DFT results

1. Ga4AuPt3Sr2 (C222, orthorhombic), Ge_Ga defect (site 1 of 3), 1 in every 12 substituted: DFT (PBEsol) substitution energy 0.08 eV
2. FeTa4P (P4/mcc, tetragonal), Zn_Fe defect, 1 in every 4 substituted: r2SCAN+rVV10 mean density of states in a window of roughly ±0.4 eV centred on EF 0.732 states/eV per atom
3. Al2Ni2Sc (P4/nmm, tetragonal), Ta_Sc defect, 1 in every 8 substituted: r2SCAN meta-GGA unit-cell edge length a 3.790 Å, c-axis length 10.33 Å, average distance from the dopant site to its 16 nearest neighbors 3.032 Å, atomic volume change ΔΩ/Ω0 -1.064 %
4. (100) Ga2In2Ca surface (I4/mmm, tetragonal), 6.8 Å slab: r2SCAN meta-GGA surface formation energy 0.60 J/m^2
5. (100) InCo2Nb2 surface (P4/mbm, tetragonal), 7.0 Å slab: DFT-LDA theoretical energy gap 0.00 eV
6. (010) NiTi2As surface (P2_1/m, monoclinic), 3.6 Å slab: HSE06 hybrid DFT mean density of states in a window of roughly ±0.2 eV centred on EF 0.651 states/eV per atom
7. SnLaSbO6 (P312, trigonal): DFT (PBEsol) average volume per atom 14.2 Å³/atom
8. Cu4PdY5 (P4/mmm, tetragonal), neutral Pd_Cu defect (site 2 of 2), 40-atom simulation cell, with respect to the elemental phases: N12 (remark: doubtful: it includes the strain energy of another functional's geometry) energy of formation -1.27 eV
9. Ti2NbMo5 (I4/mmm), neutral Nb-on-Mo antisite (next to 8 Mo), 32-atom cell, from the pure elements: PET-OMat-S (machine-learned potential) energy of formation 0.08 eV
10. SnNiSb (Pmn2_1, orthorhombic), Co_Ni defect, 1 in every 8 substituted: BEEF-vdW mean density of states in a window of roughly ±0.4 eV centred on EF 0.450 states/eV per atom
11. Cs5CuO2Te (P4/mmm), Zn substituting for Cu, 1 in 4: HSE06 hybrid DFT (remark: doubtful: it includes the strain energy of another functional's geometry) substitution energy 0.29 eV
12. AlGa4Rh (I4/mcm, tetragonal), Sn_Al defect, 1 in every 4 substituted: DFT (PBEsol) (remark: doubtful) substitution energy 0.74 eV
13. MoNiCu2 (P4mm), (110) surface, 9.1 Å film: HSE12s work function φ 4.18 eV
14. In4Ga2As3Sb3 (Pm), neutral Sb-on-As antisite (site 3 of 3), 24-atom cell, from the pure elements: HSE06 hybrid DFT (remark: doubtful: it includes the strain energy of another functional's geometry) energy of formation 0.24 eV
15. (110) AuGeP2 surface (I-42d, tetragonal), 3.9 Å slab: TASK theoretical energy gap 0.00 eV
16. (110) GaRu3Ti2 surface (P4/mmm, tetragonal), 8.6 Å slab: HSE06 hybrid DFT mean density of states in a window of roughly ±0.2 eV centred on EF 0.434 states/eV per atom